First-principles data

crystal & space group & case & functional & remark & result \\
\hline
polar orthorhombic (Pca21) HfO$_2$ with In on 6.25% of the cation sites and compensating vacancies on 1.56% of the O sites & - & (001) film at +2% biaxial strain, one quasi-random Hf30In2O63 cell, lowest unconstrained path found for polarization reversal in 32 formula units & HSE06 on r2SCAN+rVV10 geometries & not checked against measurements; the path passes a structure below both polar states; its saddle is one of uniform reversal & switching barrier 12.2 meV per formula unit \\
monoclinic arsenic(III) selenide & C2/m & substitutional vanadium impurity at the As site, on the 4i site with 6 Se neighbours at a mean 2.68 Å & r2SCAN+rVV10 & - & distance from the V atom to its nearest neighbour, Se (charge -2) 2.46 Å; displacement of the V atom from the lattice site (charge -2) 0.22 Å; distance from the V atom to its nearest neighbour, Se (charge -3) 2.57 Å; displacement of the V atom from the lattice site (charge -3) 0.20 Å \\
adsorbate-free cubic-phase TaN(100) with structural distortion & - & N atom (in C12H30N4W; bonded to 2 C and W) of reacted W(NtBu)2(NMe2)2 (split into C10H24N3W (on N and Ta) and C2H6N (on Ta)), coverage 0.65 per nm² & PBEsol ΔSCF on r2SCAN+rVV10 geometries & not checked against measurements; the thin slab distorts; the surface is metastable, as it has a lower form; the slab is probably too thin, so it may be 0.4 eV off; other products may be lower; the hole is probably overscreened in this small cell & core-level N 1s binding-energy shift (relative to N bonded to 2 C and W in gaseous W(NtBu)2(NMe2)2, after adding the adsorbate-free surface's work function) -1.07 eV \\
In-Ga-Zn oxide (amorphous, 4:1:1 metal atomic ratio) & - & O atom (bonded to 3 In and 1 Zn at 1.94 to 2.20 Å), defect-free, quenched sample 7 & HSE06 on r2SCAN geometries & such values missed their lab check; a learned potential made the glass & quadrupole coupling C_Q of ¹⁷O -2.90 MHz \\
bare Ir(111) & - & ordered monolayer of the thiol C2H6S (R-SH → RS* + ½ H2, R = ethyl), 4.49 molecules per nm², 2 per cell & r2SCAN+rVV10 on rev-vdW-DF2 geometries & not checked against measurements; a thicker slab probably binds a little more strongly & reaction energy per molecule (from the uncoated surface and the gas, negative if favourable) -1.94 eV \\
amorphous oxide of In and Ga in the atomic ratio 1:5 & - & Ga atom (bonded to 4 O; 3.05 Å from the defect) at interstitial H (charge -1; as H on metal; nearest metals Ga at 1.9 Å, In at 1.9 Å, Ga at 3.0 Å, Ga at 3.2 Å and Ga at 3.5 Å) & r2SCAN meta-GGA & not checked against measurements; a learned potential made the glass; usually not the lowest form at this charge; without the cell's charged background, about 0.2 eV higher per unit of positive charge; with the core hole its sign may differ & initial-state Ga 1s binding-energy shift (relative to its element's mean in the defect-free film) 0.31 eV; initial-state Ga 1s binding-energy shift (relative to the same atom without the defect) 0.54 eV \\
reaction AlH(CH$_3$)$_2$* → AlH(CH$_3$)* + CH$_3$* on Al/Ni-terminated NiAl(110) precovered with 3.7 (Cp) per nm² & - & 1.64 nm² cell & r2SCAN+rVV10//rev-vdW-DF2 & this method puts whole depositions too far uphill; the layer rearranges into a higher form than its reference, and a lower one may exist & reaction energy (each species adsorbed separately) 0.30 eV \\
gas-phase ion-pair formation e⁻ + GeH3(OSiMe3) → GeH3⁻ + OSiMe3⁺ (rearranged) + e⁻ & - & - & CCSD(T)//ωB97X-D3(BJ) & not checked against measurements & thermochemical threshold energy at 0 K 8.93 eV \\
In-Ga-Zn oxide (amorphous, 10:1:1 metal atomic ratio) & - & O atom (bonded to 4 In; 3.57 Å from the defect) at an O vacancy (charge 0; the missing O was bonded to 3 In and 1 Ga; nearest metals Ga at 1.5 Å, In at 2.2 Å, In at 2.2 Å, In at 2.8 Å and In at 3.6 Å) & r2SCAN meta-GGA & such values missed their lab check; a learned potential made the glass; the structure isn't a minimum in HSE06; includes a lasting rearrangement of the glass; the sign means little, as η is near 1 & quadrupole coupling C_Q of ¹⁷O 0.47 MHz; field-gradient asymmetry η 0.91 \\
elementary step N$_2$H$_4$* → NH$_2$NH* + H* on Mo(321) precovered with 2.4 cyclopentadienyl groups per nm² & - & 1.67 nm² cell & RPBE//rev-vdW-DF2 & the layer has a lower arrangement that the search missed; any barrier to entering the layer is left out & energy of the transition state relative to the gas-phase reactant -0.03 eV \\
bare W(100) & - & one impact of a neutral 25 eV He atom, incident along the normal, on a line that passes 1.45 Å from W at the top and 1.35 Å from W 1.5 Å below the top, slab at 0 K & r2SCAN meta-GGA & not checked against measurements; a longer run might end differently; one trajectory, not a mean & lasting energy change (of the relaxed slab holding the He and whatever left it, at rest, over the untouched slab and the free projectile) 6.04 eV \\
atomic H adsorbed on Al-terminated RuAl(100) precovered with 16.7 H per nm² & - & 1.07 nm² cell & rev-vdW-DF2 & the layer rearranges into a higher form than its reference, and a lower one may exist & shortest bond from adsorbate H to surface Al 1.60 Å \\
reaction of aqueous OH⁻ with Si(SiH$_3$)$_3$-Cl (a cluster model of Si after halogen etching) that breaks the Si-Cl bond & - & 6 further explicit waters, etchant at 1 mol/L, direct path with no adduct & PBE0-D3(BJ)/SMD//B3LYP-D4 & this method missed its lab check; no saddle was found, so a constrained structure stands in for it & Gibbs energy of the transition state relative to the separated reactants (Si-O forms, Si-Cl breaks and H transfer, 25 °C) 30.6 kJ/mol \\
amorphous oxide of In and Ga in the atomic ratio 1:2 & - & O atom (neighbours Ga at 1.88 Å (which has 4 O), Ga at 1.94 Å (4 O), In at 2.23 Å (6 O), In at 2.31 Å (6 O)), defect-free, quenched sample 3 & HSE06 ΔSCF on r2SCAN geometries & not checked against measurements; a learned potential made the glass & core-level O 1s binding-energy shift (relative to its element's mean in the defect-free film) 0.74 eV \\
wurtzite AlN & P63mc & Ca on Al's site next to Hf on Al's site, charge +1, spin 1/2, about C1 symmetry, nucleus: Al with 4 N at 1.85 to 1.94 Å, 1.94 Å from the atom with the most spin & DD-PBE0 on HSE06 geometries & the isotropic part lacks core polarization & isotropic ²⁷Al hyperfine coupling a -20.4 MHz; axial ²⁷Al hyperfine coupling b (A∥ = a + 2b) 0.88 MHz \\
CHF$_3$ on a Si$_{0.5}$Ge$_{0.5}$(100) slab with Si-bound OH and Ge-bound H on each dimer, on alternating sides of the row & - & coverage 0.82 per nm², intact & r2SCAN+rVV10 & not checked against measurements; one random arrangement of the alloy & adsorption energy (negative if bound) -0.37 eV \\
rhombohedral Bi$_3$SbTe$_6$ & R$\bar{3}$m & substitutional As impurity at the Te site, an ordered alloy, on the 6c site with 3 Bi neighbours at a mean 3.07 Å & HSE06 hybrid DFT & this method missed its lab check & highest stable charge 0.00 e; lowest stable charge -1 e \\
the gas-phase dissociation MgCl(NiPr2)⁺ → Mg(NiPr2)⁺ (rearranged) + Cl & - & - & ωB97M-V//ωB97X-D3(BJ) & not checked against measurements & dissociation energy at 0 K 4.07 eV \\
tetragonal SrTiO3 & I4/mcm & vanadium (V, which isn't a vacancy) on Ti's site, charge 0, spin 1/2, about C1 symmetry, nucleus: O with 1 Ti at 1.89 Å, 1 V at 1.99 Å and 2 Sr at 2.68 to 2.74 Å, 1.99 Å from the atom with the most spin, mean of 2 alike & r2SCAN on HSE06 geometries & some of the distortion may be the host's own & quadrupole coupling eQVzz/h of ¹⁷O -1.71 MHz; net spin on the atom (in its Voronoi cell) 0.014 electrons \\
CH$_3$OH* → CH$_2$OH* + H* on Ru(10$\bar{1}$5) with 1.2 chd per nm² & - & 1.69 nm² cell, chd: 1,3-cyclohexadiene & harmonic transition-state theory on optB88-vdW//rev-vdW-DF2 & the same calculation in rev-vdW-DF2 missed its lab check on clean surfaces' barriers & log10 of the forward rate constant in s⁻¹ (200 °C) 6.4; log10 of the forward rate constant in s⁻¹ (300 °C) 7.4; log10 of the forward rate constant in s⁻¹ (400 °C) 8.1; log10 of the backward rate constant in s⁻¹ (300 °C, per site at unit coverages) 4.7 \\
fluorinated anatase TiO2(001), with 4.7 terminal F per nm² & - & recoil ejection of Ti from the surface, kick along the outward normal to the Ti atom, which has 5 Ti-O bonds to the surface and lies 1.67 Å below the highest atom, 1.28 nm² cell at 0 K, one trajectory after a recoil of 15.93 eV, the departing fragment being the kicked atoms with any ligands that hung on them, less any that have broken away & r2SCAN molecular dynamics & - & magnetic moment within the departing fragment's atomic spheres (at 6.91 fs) 0.00 μB; magnetic moment within the departing fragment's atomic spheres (at 14.71 fs) 0.00 μB; magnetic moment within the departing fragment's atomic spheres (at 22.19 fs) 0.00 μB; magnetic moment within the departing fragment's atomic spheres (at 33.7 fs) 0.00 μB; magnetic moment within the departing fragment's atomic spheres (at 48.89 fs) 0.00 μB; magnetic moment within the departing fragment's atomic spheres (at 65.46 fs) 0.00 μB \\
B-O bond-breaking step in the etching of borosilicate glass by aqueous F⁻ (cluster model B(OH)$_2$-OSi(OH)$_3$) & - & 1 further explicit water, etchant at 1 mol/L, associative path & r2SCAN-D4/SMD//B3LYP-D4 & this method missed its lab check; with so few waters the barrier may be far off & Gibbs energy barrier at 25 °C (largest rise from the reactants or any minimum reached first) 75.5 kJ/mol; log10 of the Eyring rate per bond in s⁻¹ (25 °C, 1 mol/L of etchant) -0.4 \\
crystalline Fe(C$_7$H$_4$F$_6$P)$_2$ & - & molecular crystal, space group C2/c, 2 formula units per primitive cell & rev-vdW-DF2 & this method missed its lab check on differences between like compounds; melting and decomposition are ignored; this method overstates metal-organics' vapor pressures, on average over tenfold; this functional's sublimation energies depend on the pseudopotentials & log10 of the vapor pressure in Pa (25 °C) -2.0; log10 of the vapor pressure in Pa (50 °C) -0.5; log10 of the vapor pressure in Pa (100 °C) 1.9; log10 of the vapor pressure in Pa (150 °C) 3.7; sublimation temperature at a vapor pressure of 1 Torr 378 K \\
InAl7N8 & Cm & interstitial Au, an ordered alloy & DD-RSH-CAM & a lower state may be missing; a further charge may be stable; this method missed its lab check & lowest stable charge -1 e \\
monolayer MoS$_2$ with an adsorbed Re_6 cluster & - & unreacted with the surface & rev-vdW-DF2 & the same calculation in r2SCAN+rVV10 missed its lab check & energy of the heaped or upright form less the flat-lying form -2.56 eV \\
monoclinic ZrO2 & P21/c & Ge on Zr's site next to Ge on Zr's site, charge -1, spin 1/2, about C1 symmetry, nucleus: Zr with 7 O at 2.05 to 2.27 Å, 3.64 Å from the atom with the most spin & PBEsol on HSE06 geometries & this charge is never the stable one & quadrupole coupling eQVzz/h of ⁹¹Zr -19.8 MHz; net spin on the atom (in its Voronoi cell) 0.012 electrons \\
alpha-quartz germanium oxide & P3$_1$21 & Al–F complex (Al$_{Ge}$–F$_{O}$), charge +1, spin 1/2, about C1 symmetry, nucleus: Ge with 4 O at 1.73 to 1.74 Å, 3.54 Å from the atom with the most spin & r2SCAN on HSE06 geometries & HSE06, which gave the structure, may spread the hole too far; the isotropic part lacks core polarization & isotropic ⁷³Ge hyperfine coupling a 2.53 MHz; axial ⁷³Ge hyperfine coupling b (A∥ = a + 2b) -0.06 MHz \\
bare α-Al2O3(0001) & - & surface Al atom (bonded to 3 O, and to N of the adsorbate; 0.3 Å above the adsorbate-free surface's top heavy atom) beside intact adsorbed MeNH2, coverage 0.73 per nm² & PBEsol ΔSCF on r2SCAN+rVV10 geometries & its calibration, in a metal, may not carry over & core-level Al 2p3/2 binding energy (from the vacuum level of the adsorbate-free surface, calibrated to one measured line) 78.20 eV \\
a-In$_2$O$_3$ & - & In atom (bonded to 6 O; 3.95 Å from the defect) at an O vacancy (charge +2; the missing O was bonded to 3 In; nearest metals In at 2.1 Å, In at 2.2 Å, In at 2.5 Å, In at 3.4 Å and In at 3.8 Å) & r2SCAN meta-GGA & not checked against measurements; a learned potential made the glass; without the cell's charged background, about 0.2 eV higher per unit of positive charge; with the core hole its sign may differ & initial-state In 1s binding-energy shift (relative to its element's mean in the defect-free film) -0.59 eV; initial-state In 1s binding-energy shift (relative to the same atom without the defect) 0.04 eV \\
the reaction SiCl4* → SiCl3* + Cl* on Si-terminated MnP-type RhSi(011) (axes b < a < c) precovered with 3.8 PF3 per nm² & - & 1.58 nm² cell & optB88-vdW//rev-vdW-DF2 & the same calculation in rev-vdW-DF2 missed its lab check on clean surfaces' barriers & activation barrier from the adsorbed reactant 1.32 eV; energy of the transition state relative to the gas-phase reactant 0.71 eV; energy of the transition state less that on the clean surface, both relative to the gas 0.39 eV \\
Cu diffusion along the coincidence interface of Ru(0001) with Si-terminated 3C-SiC(111) & - & matched at 4:3 surface cells, rotated by 30°, SiC strained by 1.4% and 1.4% & DFT (PBEsol) & the same calculation in r2SCAN missed its lab check; an idealized interface; metastable, as the host can rebuild around the defect & migration barrier of the Cu interstitial or interstitialcy (along [2-1-10]) 0.63 eV; migration barrier of the Cu interstitial or interstitialcy (along [01-10]) 0.63 eV \\
In-Ga-Zn oxide (amorphous, 3:2:1 metal atomic ratio) & - & O atom (bonded to 1 In, 1 Ga and 1 Zn; 3.86 Å from the defect) at interstitial H (charge -1; as a hydroxyl; nearest metals Ga at 2.3 Å, Ga at 2.6 Å, Zn at 2.6 Å, Ga at 2.7 Å and In at 2.9 Å) & r2SCAN meta-GGA & such values missed their lab check; a learned potential made the glass; it may ionize in a larger cell; metals trap two of the electrons, and in HSE06 such forms are almost never as stable as charge +1 & quadrupole coupling C_Q of ¹⁷O 5.59 MHz; field-gradient asymmetry η 0.40 \\